Computed values

Q: What does r2SCAN give for tetragonal HfGeSi2O8 in I-4m2, #119?
A: The formation energy per atom is -2.75 eV per atom.

Task: estimate the PBE result for monoclinic Ba2Pd7Hg3O14 in C2/m, #12.
Answer: formation energy per atom -0.84 eV per atom

Task: estimate the PBE result for tetragonal SnF2 in P41212, #92.
Answer: formation energy per atom -2.27 eV per atom
In experiments on SnF2 (C2/c), the formation enthalpy is -648.5 kJ/mol (298.15 K).

Task: estimate the PBE result for tetragonal TaNbN in P4/nmm, #129.
Answer: formation energy per atom -0.69 eV per atom

Q: What does vdW-DF give for tetragonal ordered K0.5Rb0.5LaSn2O6 in I4/mmm, #139 (remark: doubtful: it includes the strain energy of another functional's geometry)?
A: The formation energy per atom is -2.16 eV per atom.

Task: estimate the PBE result for trigonal PtAuSn2 in P-3m1, #164.
Answer: formation energy per atom -0.36 eV per atom

Q: What does LDA give for monoclinic TaMoSe4 in C2/m, #12 (remark: doubtful: it includes the strain energy of another functional's geometry)?
A: The formation energy per atom is -0.74 eV per atom.

Q: What does PET-OMat-S+D3(BJ) (machine-learned potential) give for monoclinic ordered In0.5Sc0.25Al0.25N in Cm, #8?
A: The formation energy per atom is -0.79 eV per atom.

Task: estimate the PBEsol result for PdRuIrNiSi8 in P2/m.
Answer: formation energy per atom -0.43 eV per atom

Task: estimate the PBEsol result for PbCl2-type CaF2.
Answer: formation energy per atom -3.93 eV per atom
Experiment gives CaF2 (Fm-3m) a formation enthalpy of -1220 kJ/mol (298 K).

Q: What does MACE-MPA-0 (machine-learned potential) give for cubic Sc2PtLi in Fm-3m, #225?
A: The formation energy per atom is -0.73 eV per atom.

Task: estimate the PBE+D3(BJ) result for VNbSe4 in P2/m.
Answer: formation energy per atom -0.76 eV per atom

Q: What does PBE give for marcasite FeTe2?
A: The formation energy per atom is -0.17 eV per atom.
Experiment gives it a formation enthalpy of -17.2 kcal/mol (298 K).

Q: What does r2SCAN give for trigonal AgCoNiAl3 in P3m1, #156 (remark: doubtful: it includes the strain energy of another functional's geometry)?
A: The formation energy per atom is -0.31 eV per atom.

Q: What does MACE-MPA-0+D3(BJ) (machine-learned potential) give for a sheet of orthorhombic ordered Zr0.5Ti0.5NI in Pmm2, #25 (1 layer)?
A: The formation energy per atom is -1.42 eV per atom.

Q: What does r²SCAN+D3(BJ)+SOC give for trigonal ordered In0.5Ga0.5Se in P-3m1, #164 (remark: doubtful: it includes the strain energy of another functional's geometry)?
A: The formation energy per atom is -0.64 eV per atom.

Q: What does RPBE give for monoclinic ScInGa2O6 in Cm, #8 (remark: doubtful: it includes the strain energy of another functional's geometry)?
A: The formation energy per atom is -1.90 eV per atom.

Q: What does PW91 give for rhombohedral Ti2Pd3Si2 in R3m, #160 (remark: doubtful: it includes the strain energy of another functional's geometry)?
A: The formation energy per atom is -0.56 eV per atom.

Task: estimate the r2SCAN result for orthorhombic ordered Mg0.25Cd0.75O in Cmc21, #36.
Answer: formation energy per atom -1.61 eV per atom

Q: What does SevenNet-l3i5 (machine-learned potential) give for MgIr2Si in Fm-3m?
A: The formation energy per atom is -0.53 eV per atom.

Q: What does r2SCAN give for Nb4Ta2C3 in C2/m?
A: The formation energy per atom is -0.66 eV per atom.

Task: estimate the PBEsol result for MgZn4O5 in I4/mmm.
Answer: formation energy per atom -1.64 eV per atom

Task: estimate the PBE result for monoclinic In3Sb3SeTe4S4 in Cm, #8 (remark: doubtful: it includes the strain energy of another functional's geometry).
Answer: formation energy per atom -0.27 eV per atom

Q: What does LDA give for rhombohedral ordered In0.5Ga0.5N in R-3m, #166 (remark: doubtful: it includes the strain energy of another functional's geometry)?
A: The formation energy per atom is -0.12 eV per atom.

Q: What does RPBE give for tetragonal ordered Hf0.5Zr0.5O2 in I41/a, #88 (remark: doubtful: it includes the strain energy of another functional's geometry)?
A: The formation energy per atom is -3.24 eV per atom.

Task: estimate the PBE+D3(BJ) result for monoclinic ordered InSe0.5S0.5 in Cm, #8.
Answer: formation energy per atom -0.53 eV per atom

Task: estimate the PBE result for monoclinic YSc5N6 in C2/m, #12.
Answer: formation energy per atom -1.85 eV per atom

Task: estimate the LDA result for monoclinic ordered Sn0.5Ge0.5SSe in C2/m, #12.
Answer: formation energy per atom -0.29 eV per atom

Task: estimate the PBE+rVV10L result for rhombohedral ordered In0.5Al0.5P0.5As0.5 in R3m, #160 (remark: doubtful: it includes the strain energy of another functional's geometry).
Answer: formation energy per atom -0.30 eV per atom

Q: What does LDA give for monoclinic PbSi5Ge3C3 in Cm, #8 (remark: doubtful: it includes the strain energy of another functional's geometry)?
A: The formation energy per atom is 0.40 eV per atom.

Q: What does PBEsol give for Rh2CoNiTi4 in P4/mmm?
A: The formation energy per atom is -0.54 eV per atom.

Q: What does r²SCAN+rVV10 give for monoclinic IrCoSi2 in P21, #4 (remark: doubtful: it includes the strain energy of another functional's geometry)?
A: The formation energy per atom is -0.51 eV per atom.